Relaxed structures from a DFT study of a Ga vacancy near the interface of Si3N4 on the polar faces of Al0.25Ga0.75N

They can include metastable forms and reference structures, such as a clean host or a free molecule. Learned potentials proposed many of the starting structures, and made any amorphous part.

A periodic cell (Al40Ga109H42N292Si100, charge +3), relaxed in HSE06:
583
Lattice="11.0371 11.4701 0 -11.9201 11.4701 0 -0.3003 -0.2072 23.7841" pbc="T T T"
H -4.218 10.355 0.019
H 7.284 10.353 0.016
N 0.015 6.644 0.506
N -1.732 12.685 0.474
N 9.754 12.681 0.469
N -0.403 18.115 0.53
N -2.317 4.419 0.668
N -2.743 15.885 0.672
N 0.727 3.529 0.819
N 2.124 8.938 0.815
N -0.925 9.698 0.819
N -7.18 11.1 0.784
N 4.302 11.093 0.766
N -4.943 13.474 0.846
N 6.544 13.467 0.8
N -8.091 14.198 0.824
N 3.386 14.198 0.824
N 0.307 15.004 0.83
N -5.824 16.5 0.752
N 5.635 16.512 0.754
N -1.353 21.172 0.827
N -3.195 7.385 0.906
N -6.25 8.062 0.912
N 5.248 8.076 0.878
N -3.614 18.858 0.916
N 1.677 20.39 0.85
N -4.021 10.44 1.005
N 7.467 10.442 1.004
N -10.269 11.91 0.992
N 1.19 11.908 0.963
N 2.65 17.292 0.963
Ga -3.174 13.98 1.233
Ga 8.296 13.978 1.237
N 3.078 5.825 1.277
Ga 1.701 7.134 1.303
Ga -1.374 7.88 1.313
Al -2.241 10.988 1.308
Al 9.25 10.985 1.311
Al -0.045 13.169 1.348
Ga -1.771 19.345 1.321
Al 0.388 1.68 1.362
Ga 2.518 3.997 1.433
Ga -0.555 4.879 1.383
Ga -3.661 5.583 1.428
Al 4.848 6.307 1.386
Al -10.638 10.208 1.431
Al 0.821 10.219 1.413
Ga -5.393 11.756 1.43
Ga 6.091 11.765 1.416
Ga 2.92 12.385 1.423
Ga -6.249 14.678 1.415
Ga 5.238 14.679 1.386
Ga 2.134 15.578 1.446
Ga -0.961 16.359 1.382
Ga -4.065 17.055 1.427
Al 4.314 17.755 1.444
Ga 1.343 18.538 1.368
Ga -4.508 8.649 1.532
Ga 7.003 8.657 1.533
Ga -7.587 9.348 1.502
Ga 3.903 9.36 1.484
Ga -8.548 12.384 1.47
N -2.693 2.529 3.25
Al 3.038 5.854 3.225
N 9.223 10.948 3.231
N -2.263 10.95 3.231
N 0.347 1.772 3.267
N -0.532 4.87 3.288
N 4.861 6.351 3.348
N -1.396 7.86 3.281
N 0.851 10.09 3.324
N -0.092 13.242 3.268
N -3.135 13.998 3.255
N 5.212 14.805 3.349
N -0.953 16.331 3.299
N -1.816 19.327 3.288
N 0.419 21.572 3.341
N 2.541 4.069 3.408
N -3.667 5.561 3.355
N -6.662 6.351 3.369
N 1.7 7.152 3.363
N -4.545 8.633 3.443
N 6.945 8.625 3.447
N 3.89 9.325 3.416
N -7.591 9.359 3.431
N -5.406 11.691 3.384
N 6.079 11.686 3.367
N 3.049 12.435 3.376
N -6.292 14.813 3.404
N 2.131 15.537 3.397
N -4.087 17.028 3.358
N 1.288 18.604 3.37
N -8.428 12.504 3.455
Ga -1.387 1.258 3.941
Ga -2.292 4.301 3.947
Ga -0.948 9.661 3.914
Ga -10.249 11.947 3.92
Ga 1.24 11.939 3.891
Ga -1.825 12.722 3.931
Ga -4.925 13.493 3.908
Ga 6.549 13.501 3.917
Ga -2.702 15.764 3.932
Al 2.594 17.314 3.908
Ga -1.376 21.135 3.924
Ga 0.766 3.538 4.027
Ga -0.067 6.614 3.958
Ga -3.174 7.352 3.957
Al -6.277 8.099 4.008
Al 5.216 8.095 3.986
Al 2.129 8.877 3.973
Ga -4.036 10.445 3.964
Ga 7.454 10.456 3.952
Ga -7.146 11.175 4.05
Ga 4.342 11.163 4.025
Ga 3.459 14.24 3.978
Ga 0.364 15.005 3.954
Al -5.814 16.542 3.952
Al 5.632 16.541 3.963
Ga -0.472 18.092 3.984
Ga -3.58 18.828 3.958
Al 1.69 20.343 4.001
Ga -8.065 14.32 4.053
N 2.548 17.321 5.841
N 0.638 3.527 5.888
N -2.278 4.324 5.901
N -0.087 6.57 5.921
N -3.183 7.371 5.899
N -6.303 8.149 5.89
N 5.176 8.114 5.881
N -9.322 8.867 5.904
N 2.154 8.863 5.888
N -0.952 9.655 5.877
N -4.065 10.465 5.921
N 7.412 10.461 5.91
N 1.255 11.947 5.875
N -10.231 11.954 5.906
N -1.815 12.694 5.887
N 9.628 12.68 5.893
N -4.925 13.428 5.897
N 6.534 13.432 5.894
N 3.451 14.222 5.922
N 0.341 15.018 5.911
N -2.641 15.761 5.89
N -5.758 16.507 5.851
N 5.639 16.524 5.851
N -0.474 18.035 5.938
N -3.58 18.84 5.905
N -1.387 21.129 5.879
N 4.363 11.118 5.98
N -7.128 11.177 6.008
N -8.084 14.383 6.149
Ga 0.369 1.79 6.513
Ga -2.724 2.504 6.492
Al -0.514 4.768 6.489
Ga -3.642 5.565 6.486
Ga -6.721 6.331 6.509
Ga -1.451 7.898 6.526
Ga -4.53 8.656 6.503
Ga 7.022 8.681 6.503
Al -7.597 9.376 6.526
Al 3.889 9.375 6.532
Ga -10.656 10.156 6.55
Ga 0.794 10.215 6.546
Ga -2.28 10.926 6.543
Ga 9.209 10.92 6.535
Al -5.374 11.683 6.543
Al 6.101 11.693 6.524
Ga -3.126 13.963 6.512
Ga 5.22 14.737 6.524
Ga 2.133 15.529 6.516
Al -0.911 16.276 6.521
Ga -3.945 17.034 6.499
Al 1.28 18.571 6.488
Ga -1.788 19.355 6.532
Ga 5.144 6.396 6.626
Al 1.41 7.352 6.586
Ga -8.513 12.411 6.63
Ga 3.015 12.445 6.557
Ga -0.052 13.225 6.551
Ga -6.114 14.742 6.589
N 3.279 4.008 6.792
N 3.091 3.961 8.044
N -2.723 2.495 8.447
N -0.507 4.793 8.409
N -3.67 5.561 8.426
N 1.728 7.065 8.353
N -4.535 8.624 8.447
N 6.95 8.62 8.44
N -7.555 9.315 8.413
N 3.925 9.315 8.411
N -5.372 11.677 8.446
N 6.095 11.678 8.429
N -0.916 16.256 8.415
N -4.071 17.019 8.427
N 1.284 18.563 8.378
N 0.416 1.677 8.519
N -6.658 6.312 8.469
N 4.879 6.318 8.483
N -1.37 7.902 8.466
N -10.637 10.185 8.524
N 0.851 10.174 8.512
N -2.26 10.906 8.493
N 9.206 10.892 8.489
N 2.985 12.463 8.518
N -0.011 13.162 8.52
N -3.128 13.963 8.45
N -6.197 14.732 8.513
N 5.188 14.751 8.484
N 2.173 15.474 8.477
N -1.81 19.376 8.472
N -8.487 12.416 8.563
Ga -2.344 4.308 9.027
Ga 3.064 5.832 9.006
Ga -0.075 6.585 9.05
Ga -3.18 7.356 9.023
Al -6.257 8.075 9.033
Ga -2.69 15.77 9.04
Ga -0.472 18.067 9.03
Ga -3.589 18.83 9.026
Ga -1.432 1.196 9.108
Al -5.39 5.03 9.052
Al 5.243 8.126 9.062
Ga -9.327 8.847 9.116
Ga 2.171 8.88 9.136
Ga -4.04 10.393 9.097
Ga 7.424 10.409 9.094
Ga -7.141 11.08 9.09
Ga 4.315 11.142 9.069
Ga -1.806 12.693 9.116
Ga -4.864 13.426 9.124
Ga 6.529 13.466 9.089
Al -7.878 14.087 9.108
Al 3.457 14.226 9.102
Ga 0.414 14.98 9.135
Al -5.749 16.475 9.102
Ga 2.578 17.281 9.092
Ga 0.527 3.419 9.197
Ga -0.921 9.69 9.203
Al -10.208 11.895 9.194
Al 1.284 11.921 9.17
Ga -1.359 21.152 9.202
N -2.282 4.304 10.945
N -5.351 4.99 10.943
N 2.966 5.795 10.938
N -0.015 6.631 10.947
N -3.132 7.371 10.924
N -6.265 8.075 10.917
N 5.21 8.074 10.925
N -3.577 18.842 10.926
N -1.412 1.283 11.048
N 7.428 10.401 11.049
N -7.204 11.032 11.02
N 4.267 11.035 11.002
N -8.006 14.227 10.966
N 3.462 14.224 10.999
N -2.718 15.775 10.956
N -5.779 16.458 10.964
N 2.524 17.303 11.036
N -0.458 18.103 10.95
N 0.815 3.486 11.098
N -9.299 8.798 11.079
N 2.187 8.784 11.074
N -4.04 10.4 11.055
N -10.237 11.907 11.099
N 1.248 11.902 11.083
N -1.844 12.754 11.054
N -4.867 13.436 11.078
N 6.596 13.443 11.056
N 0.383 14.955 11.127
N -0.917 9.744 11.208
N -1.365 21.217 11.215
Ga -0.941 16.326 11.54
Al -2.698 2.568 11.581
Ga -0.532 4.873 11.553
Ga -3.628 5.614 11.592
Ga -6.698 6.262 11.564
Ga 4.787 6.258 11.552
Ga -1.387 7.9 11.614
Ga -4.497 8.584 11.573
Ga 6.992 8.588 11.579
Al -7.551 9.245 11.618
Al 3.932 9.264 11.623
Ga -5.445 11.62 11.614
Ga 6.023 11.634 11.6
Al -3.115 14.041 11.595
Ga 5.224 14.69 11.637
Ga -4.039 17.084 11.604
Ga -1.817 19.359 11.613
Al 0.348 1.67 11.66
Al 1.675 7.05 11.664
Ga -8.447 12.409 11.712
Ga 3.032 12.43 11.709
Al -0.079 13.167 11.652
Ga -6.233 14.682 11.653
Al 1.23 18.531 11.682
Ga 2.619 4.033 11.763
Ga -2.344 11.023 11.775
Ga 9.126 11.012 11.776
Ga 2.167 15.52 11.788
Ga -10.537 10.092 11.887
Ga 0.943 10.107 11.882
H 0.237 1.527 13.233
H -0.196 12.955 13.226
H -8.247 12.61 13.275
H 3.24 12.569 13.286
N -2.531 2.939 13.381
N 4.981 6.102 13.442
N -5.82 11.498 13.439
N 5.656 11.493 13.428
N -2.969 14.412 13.392
N -0.679 5.187 13.458
N -3.397 5.76 13.496
N -6.462 6.094 13.456
N 1.399 7.137 13.53
N -1.486 7.8 13.496
N -4.499 8.266 13.453
N 6.974 8.26 13.452
N -1.122 16.663 13.459
N -3.845 17.227 13.509
N 0.946 18.623 13.549
N -1.935 19.273 13.498
N 2.943 4.263 13.632
N -7.422 8.678 13.558
N 4.055 8.687 13.554
N -6.345 14.606 13.728
N 5.132 14.6 13.732
N 2.51 15.746 13.659
N -9.905 9.827 13.816
N 1.563 9.815 13.808
N -2.893 11.469 13.811
N 8.585 11.464 13.805
H -0.02 4.519 13.891
Si -2.33 4.556 13.939
H -5.377 14.869 13.947
H 6.102 14.857 13.946
Si -2.761 16.03 13.945
H -0.459 15.998 13.889
Si -3.085 7.403 14.015
Si -5.991 7.604 14.048
Si 5.482 7.607 14.044
H -7.217 9.609 13.955
H 4.259 9.615 13.957
Si -3.527 18.872 14.019
Si -0.211 6.832 14.117
Si -0.658 18.304 14.123
Si -7.378 16.115 14.211
Si 4.109 16.117 14.221
H 0.45 2.641 14.318
Si 2.38 8.335 14.313
H 0.017 14.112 14.313
Si 1.939 19.809 14.321
H -2.153 10.98 14.37
H 9.323 10.974 14.365
Si -4.514 11.19 14.499
Si 6.958 11.189 14.492
Si -6.289 12.822 14.479
Si 5.178 12.822 14.467
Si -3.066 13.195 14.578
Si 8.407 13.191 14.571
N 0.553 3.391 15.007
N 0.118 14.858 15.009
Si 2.172 3.902 15.118
Si -10.579 10.602 15.114
Si 0.899 10.6 15.108
Si 1.736 15.376 15.128
N -4.644 12.86 15.162
N 6.831 12.854 15.152
N -10.391 12.275 15.375
N 1.093 12.27 15.375
N -0.803 10.651 15.527
N -1.245 22.12 15.531
N -2.273 4.31 15.602
N -2.711 15.779 15.608
N -3.016 7.852 15.714
N -8.547 14.215 15.694
N 2.934 14.214 15.705
N -3.461 19.321 15.718
N -1.37 1.836 15.763
N 5.685 7.649 15.75
N -5.791 7.654 15.756
N -4.889 10.178 15.792
N 6.585 10.175 15.787
N 4.223 11.945 15.769
N -7.254 11.951 15.773
N -1.808 13.306 15.771
N -0.386 6.785 15.863
N -7.227 16.307 15.936
N 4.26 16.308 15.949
N -0.831 18.257 15.87
Si -0.859 3.456 16.034
N -8.672 8.048 16.008
N 2.805 8.041 15.999
Si -1.293 14.927 16.033
Si -0.092 0.805 16.139
Si -0.528 12.276 16.138
Si -8.895 12.655 16.14
Si 2.587 12.654 16.142
H -2.446 5.095 16.213
N 1.943 5.254 16.238
H -2.877 16.566 16.219
Si -4.446 8.588 16.295
Si 7.03 8.587 16.294
N 1.503 16.727 16.251
Si -1.674 7.58 16.748
Si -7.108 7.932 16.749
Si 4.369 7.93 16.744
N -10.195 10.023 16.748
N 1.281 10.014 16.74
Si -6.209 10.867 16.782
Si 5.268 10.867 16.779
Si -7.39 14.817 16.84
Si 4.092 14.819 16.845
Si -2.117 19.051 16.753
H -5.501 13.54 16.937
H 5.976 13.533 16.933
Si 3.433 5.399 17.049
Si 0.49 5.748 17.004
Si 0.05 17.222 17.01
Si -0.368 10.195 17.146
Si 2.996 16.869 17.056
Si -0.808 21.667 17.152
Si -8.971 9.164 17.449
Si 2.507 9.162 17.444
N -7.239 9.58 17.377
N 4.237 9.575 17.371
N -0.408 4.215 17.472
N -0.847 15.686 17.472
N -6.235 13.838 17.584
N 5.245 13.833 17.582
H -4.667 6.051 17.693
H -5.112 17.523 17.7
N -1.18 8.912 17.787
N -9.33 12.835 17.783
N 2.144 12.832 17.784
N -1.625 20.385 17.79
N -0.144 0.314 17.86
N -2.076 6.428 17.94
N 4.047 6.704 17.948
N -0.583 11.779 17.858
N -2.52 17.901 17.945
N -4.402 8.772 18.009
N 7.073 8.769 18.007
N -5.079 11.595 18.033
N 6.395 11.591 18.033
N 3.609 18.178 17.953
N 3.49 4.011 18.055
N 3.051 15.481 18.059
H -9.888 12.097 18.185
H 1.582 12.097 18.185
N 0.605 6.746 18.434
N 0.16 18.221 18.441
H -3.162 13.614 18.499
Si -3.549 5.997 18.649
H 8.29 13.623 18.551
Si -4.114 10.364 18.734
Si 7.362 10.363 18.731
Si -3.99 17.466 18.652
Si -9.251 14.206 18.794
Si 2.229 14.206 18.792
Si -1.417 3.895 18.911
Si -1.855 15.363 18.908
N -1.827 2.214 18.977
Si -6.017 12.751 19.01
Si 5.456 12.754 19.011
N -2.267 13.681 18.974
N -3.12 4.436 19.205
Si -0.911 6.518 19.223
N 2.108 8.85 19.182
N -9.37 8.851 19.186
N -3.565 15.9 19.198
Si -1.353 17.987 19.23
Si -1.119 0.686 19.271
Si -1.556 12.155 19.271
N -2.504 10.674 19.351
N 8.971 10.675 19.352
Si -1.373 9.3 19.485
Si -1.817 20.771 19.488
Si -4.985 8.13 19.568
Si 6.497 8.125 19.569
Si 4.271 6.284 19.668
Si 3.827 17.754 19.672
N 1.298 3.036 19.825
Si 1.603 7.27 19.778
N -6.942 11.41 19.812
N 4.535 11.404 19.814
N 0.861 14.506 19.826
Si 1.16 18.74 19.786
N -0.542 4.986 19.937
N -0.989 16.453 19.936
N -8.116 13.771 19.985
N 3.377 13.766 19.969
N -6.5 16.381 20.034
N 4.98 16.382 20.026
N 2.562 5.865 20.128
N -3.987 6.867 20.097
N -6.591 7.932 20.123
N 4.889 7.927 20.12
N 2.119 17.336 20.126
N -4.427 18.331 20.103
N -1.584 7.777 20.168
N -4.844 9.758 20.174
N 6.635 9.753 20.172
N -5.53 13.956 20.228
N 5.954 13.958 20.225
N -2.028 19.249 20.171
Si -4.38 4.06 20.29
Si -4.816 15.523 20.285
N -0.028 9.891 20.44
Si -9.765 10.066 20.424
Si 1.715 10.068 20.421
N -9.785 11.793 20.358
N 1.694 11.793 20.357
N -0.472 21.364 20.438
Si 1.132 4.665 20.462
Si 0.687 16.135 20.466
Si 3.327 12.209 20.648
Si -7.031 14.841 20.607
Si 4.45 14.842 20.606
Si -6.699 9.743 20.656
Si 4.779 9.742 20.651
Si -8.152 12.204 20.651
Si 1.125 1.601 20.9
Si 0.685 13.075 20.902
N -0.493 0.939 20.998
H -0.386 10.703 20.954
N -0.933 12.409 20.996
H -0.83 22.175 20.955
Si -2.796 7.38 21.311
H 0.153 8.231 21.342
Si -3.233 18.847 21.318
H -0.294 19.699 21.346
N 0.694 7.367 21.394
N 0.252 18.84 21.398
N -8.343 9.896 21.524
N 3.134 9.887 21.523
Si -4.219 10.092 21.769
Si 7.259 10.088 21.767
N -4.144 4.33 22.03
N -3.548 11.749 22.015
N 7.928 11.745 22.019
N -4.57 15.79 22.028
N 0.782 4.838 22.188
N -1.947 6.029 22.201
N -3.281 8.743 22.18
N 8.191 8.737 22.185
N 0.332 16.305 22.182
N -2.378 17.503 22.214
N 5.527 10.146 22.259
N -5.951 10.154 22.263
H -4.363 12.313 22.27
H 7.119 12.302 22.308
N -7.854 12.415 22.331
N 3.621 12.418 22.328
N -7.42 15.121 22.27
N 4.056 15.122 22.26
Si -1.674 1.255 22.366
N 1.659 2.3 22.395
N -1.381 3.04 22.374
H 5.456 6.138 22.403
H -6.029 6.153 22.385
Si -2.112 12.731 22.362
N 1.22 13.769 22.394
N -1.814 14.508 22.378
Si -0.19 6.24 22.455
Si -0.609 17.716 22.484
Si -2.538 4.409 22.677
Si -2.957 15.879 22.677
Si -7.433 10.833 22.807
Si 4.049 10.837 22.794
Si -6.144 16.212 22.768
Si 5.307 16.233 22.779
Si 0.348 3.35 22.873
Si -8.505 13.88 22.878
Si 2.974 13.891 22.885
Si -0.074 14.826 22.888
H 5 7.973 23.646
H 1.896 8.757 23.579
H -1.277 9.475 23.58
H 1.447 20.175 23.614
H -1.691 20.948 23.589
H -3.552 7.349 23.68
H -6.527 7.91 23.677
H -3.962 18.824 23.689
